DFT results

[DFT (r2SCAN)] LiInI in P-1, wavelength: 633, thickness: 10: least plasma energy over polarisations = 0.03 eV, width of the clear window above the lowest plasmon = 1.48 eV, reflectance at 633 nm = 47 %, plasmonic quality −ε1/ε2 at 633 nm = 0.23, lightness L* = 79, redness a* = -6
[DFT-PBE] ZrCuSn in F-43m, cubic, wavelength: 633, thickness: 10: least plasma energy over polarisations = 4.19 eV, energy of the lowest plasmon = 14.33 eV, reflectance at 633 nm = 41 %, plasmonic quality −ε1/ε2 at 633 nm = 0.00, lightness L* = 74, redness a* = -4
[DFT (r2SCAN)] Sc2Cr3Si4 in Pnma, wavelength: 250, thickness: 10: least plasma energy over polarisations = 0.79 eV, ratio of the second-greatest to the greatest of the three principal plasma energies = 0.74, reflectance at 250 nm = 39 %, plasmonic quality −ε1/ε2 at 250 nm = 0.00, lightness L* = 75, redness a* = 1
[DFT (r2SCAN)] CaAlGe in P-6m2: least plasma energy over polarisations = 3.70 eV, share of sunlight that a flat surface absorbs = 55 %, plasmonic quality −ε1/ε2 at 300 nm = 0.35, reflectance at 300 nm = 55 %, transmittance of daylight through a film 10 nm thick = 42 %, contrast of the reflectance between polarisations at 300 nm = 27 points
[DFT (r2SCAN)] ZrCl2F in Cmcm: least plasma energy over polarisations = 0.03 eV, share of sunlight that a flat surface absorbs = 69 %, plasmonic quality −ε1/ε2 at 633 nm = 0.00, reflectance at 633 nm = 36 %, transmittance of daylight through a film 10 nm thick = 99 %
[DFT (r2SCAN)] Li2MgGa in F-43m, cubic: least plasma energy over polarisations = 6.42 eV, share of sunlight that a flat surface absorbs = 32 %, plasmonic quality −ε1/ε2 at 250 nm = 1.72, reflectance at 250 nm = 69 %, transmittance of daylight through a film 10 nm thick = 39 %
[DFT (r2SCAN)] Ba2Rh3Ir2B4 in Fmmm, orthorhombic, wavelength: 633, thickness: 10: least plasma energy over polarisations = 2.64 eV, reflectance at 633 nm = 46 %, plasmonic quality −ε1/ε2 at 633 nm = 0.00, lightness L* = 73, redness a* = -1, yellowness b* = 5
[r²SCAN+rVV10] K5Pd2As2 in Cmcm, orthorhombic, wavelength: 633, thickness: 10: least plasma energy over polarisations = 0.32 eV, ratio of the second-greatest to the greatest of the three principal plasma energies = 0.31, reflectance at 633 nm = 23 %, plasmonic quality −ε1/ε2 at 633 nm = 0.00, lightness L* = 55, redness a* = 2
[DFT-PBE] MgNbPt in F-43m, cubic, wavelength: 633, thickness: 10: least plasma energy over polarisations = 4.02 eV, reflectance at 633 nm = 66 %, plasmonic quality −ε1/ε2 at 633 nm = 0.19, lightness L* = 86, redness a* = -8, yellowness b* = 19
[DFT (r2SCAN)] Li2MgIn3 in Pmma, orthorhombic, wavelength: 190, thickness: 10: least plasma energy over polarisations = 4.52 eV, reflectance at 190 nm = 77 %, plasmonic quality −ε1/ε2 at 190 nm = 3.28, lightness L* = 91, redness a* = 1, yellowness b* = 0.00
[DFT-PBEsol] Sc4GeSi3 in Pmm2, orthorhombic, wavelength: 633, thickness: 10: least plasma energy over polarisations = 2.20 eV, reflectance at 633 nm = 43 %, plasmonic quality −ε1/ε2 at 633 nm = 0.00, lightness L* = 73, redness a* = -3, yellowness b* = -2
[DFT (r2SCAN)] Ca3Pt in Cmcm, wavelength: 633, thickness: 10: least plasma energy over polarisations = 2.09 eV, reflectance at 633 nm = 62 %, plasmonic quality −ε1/ε2 at 633 nm = 0.64, lightness L* = 82, redness a* = -2, yellowness b* = 10
[r²SCAN+rVV10] MgPtPb in F-43m, cubic: least plasma energy over polarisations = 6.83 eV, share of sunlight that a flat surface absorbs = 30 %, ratio of the second-greatest to the greatest of the three principal plasma energies = 1
[DFT-PBEsol] VMoRuGa in F-43m, cubic, wavelength: 633, thickness: 10: least plasma energy over polarisations = 4.31 eV, reflectance at 633 nm = 65 %, plasmonic quality −ε1/ε2 at 633 nm = 0.00, lightness L* = 82, redness a* = 8, yellowness b* = -7
[DFT (r2SCAN)] LiCuTi2O3 in P4/mmm, tetragonal, wavelength: 633, thickness: 10: least plasma energy over polarisations = 3.33 eV, ratio of the second-greatest to the greatest of the three principal plasma energies = 1, width of the clear window above the lowest plasmon = 0.00 eV, reflectance at 633 nm = 34 %, plasmonic quality −ε1/ε2 at 633 nm = 0.00, lightness L* = 70
[DFT-PBEsol] CaPdP in P-6m2, hexagonal, wavelength: 800, thickness: 10: least plasma energy over polarisations = 2.82 eV, width of the clear window above the lowest plasmon = 0.00 eV, reflectance at 800 nm = 47 %, plasmonic quality −ε1/ε2 at 800 nm = 0.18, lightness L* = 74, redness a* = 2
[DFT-PBEsol] TlWO3 in Pm-3m, cubic, wavelength: 633, thickness: 200: least plasma energy over polarisations = 5.15 eV, ratio of the second-greatest to the greatest of the three principal plasma energies = 1, width of the clear window above the lowest plasmon = 0.31 eV, reflectance at 633 nm = 6 %, plasmonic quality −ε1/ε2 at 633 nm = 0.00, lightness L* = 44
[r²SCAN+rVV10] Na2AgBi in P4/mmm, tetragonal: least plasma energy over polarisations = 3.48 eV, share of sunlight that a flat surface absorbs = 26 %, plasmonic quality −ε1/ε2 at 633 nm = 0.88, reflectance at 633 nm = 72 %, transmittance of daylight through a film 10 nm thick = 34 %, contrast of the reflectance between polarisations at 633 nm = 43 points
[DFT (r2SCAN)] SrMo2O6 in Fm-3m, cubic: least plasma energy over polarisations = 5.21 eV, share of sunlight that a flat surface absorbs = 34 %, plasmonic quality −ε1/ε2 at 633 nm = 4.69, reflectance at 633 nm = 82 %, transmittance of daylight through a film 10 nm thick = 96 %, contrast of the reflectance between polarisations at 633 nm = 0 points
[DFT-PBEsol] CaPb2AuO6 in Cmmm, wavelength: 633, thickness: 200: least plasma energy over polarisations = 1.19 eV, width of the clear window above the lowest plasmon = 0.67 eV, reflectance at 633 nm = 23 %, plasmonic quality −ε1/ε2 at 633 nm = 0.00, lightness L* = 55, redness a* = 1
[r²SCAN+rVV10] CsPt2Bi2 in I4/mmm, tetragonal: least plasma energy over polarisations = 1.17 eV, share of sunlight that a flat surface absorbs = 53 %, plasmonic quality −ε1/ε2 at 1550 nm = 2.56, reflectance at 1550 nm = 78 %, contrast of the reflectance between polarisations at 1550 nm = 46 points
[r²SCAN+rVV10] TlB2N2 in Pmc21: least plasma energy over polarisations = 2.91 eV, share of sunlight that a flat surface absorbs = 35 %, plasmonic quality −ε1/ε2 at 633 nm = 4.73, reflectance at 633 nm = 61 %
[DFT (r2SCAN)] Y3Ru2Ge3 in Cmcm, orthorhombic, wavelength: 633, thickness: 10: least plasma energy over polarisations = 1.80 eV, reflectance at 633 nm = 44 %, plasmonic quality −ε1/ε2 at 633 nm = 0.00, lightness L* = 72, redness a* = 1, yellowness b* = 0.00
[DFT-PBE] KBa2Au3 in P-3m1, trigonal, wavelength: 633, thickness: 10: least plasma energy over polarisations = 3.60 eV, reflectance at 633 nm = 26 %, plasmonic quality −ε1/ε2 at 633 nm = 0.11, lightness L* = 48, redness a* = 16, yellowness b* = -23
[DFT (r2SCAN)] SrY3Te4 in Pm-3m, cubic: least plasma energy over polarisations = 4.81 eV, share of sunlight that a flat surface absorbs = 50 %, plasmonic quality −ε1/ε2 at 633 nm = 0.28, reflectance at 633 nm = 26 %
[DFT (r2SCAN)] Li2AuGa in F-43m, cubic: least plasma energy over polarisations = 7.85 eV, share of sunlight that a flat surface absorbs = 15 %, plasmonic quality −ε1/ε2 at 633 nm = 4.24, reflectance at 633 nm = 90 %, transmittance of daylight through a film 10 nm thick = 55 %, contrast of the reflectance between polarisations at 633 nm = 0 points
[DFT (r2SCAN)] Li2ZnIn2 in P4/m, tetragonal, wavelength: 300, thickness: 10: least plasma energy over polarisations = 6.91 eV, ratio of the second-greatest to the greatest of the three principal plasma energies = 0.87, reflectance at 300 nm = 74 %, plasmonic quality −ε1/ε2 at 300 nm = 1.92, lightness L* = 93, redness a* = 0.00
[r²SCAN+rVV10] RbSc4Se5 in P-6m2, hexagonal: least plasma energy over polarisations = 0.51 eV, share of sunlight that a flat surface absorbs = 60 %, plasmonic quality −ε1/ε2 at 633 nm = 0.00, reflectance at 633 nm = 18 %, transmittance of daylight through a film 200 nm thick = 5 %, contrast of the reflectance between polarisations at 633 nm = 15 points
[DFT-PBEsol] Ti4CNF4 in P2/m, monoclinic, wavelength: 633, thickness: 10: least plasma energy over polarisations = 0.08 eV, width of the clear window above the lowest plasmon = 0.00 eV, reflectance at 633 nm = 50 %, plasmonic quality −ε1/ε2 at 633 nm = 0.00, lightness L* = 76, redness a* = -1
[DFT-PBEsol] LaPd2Si2 in I4/mmm, wavelength: 633, thickness: 10: least plasma energy over polarisations = 4.45 eV, reflectance at 633 nm = 48 %, plasmonic quality −ε1/ε2 at 633 nm = 0.04, lightness L* = 73, redness a* = 0.00, yellowness b* = 8
[DFT (r2SCAN)] NaMoO3 in Pnma: least plasma energy over polarisations = 5.08 eV, share of sunlight that a flat surface absorbs = 35 %, plasmonic quality −ε1/ε2 at 633 nm = 3.86, reflectance at 633 nm = 78 %, transmittance of daylight through a film 10 nm thick = 96 %, contrast of the reflectance between polarisations at 633 nm = 7 points
[DFT (r2SCAN)] PbTaS2 in P-6m2, hexagonal, wavelength: 633, thickness: 10: least plasma energy over polarisations = 2.65 eV, reflectance at 633 nm = 41 %, plasmonic quality −ε1/ε2 at 633 nm = 0.00, lightness L* = 69, redness a* = 2, yellowness b* = 1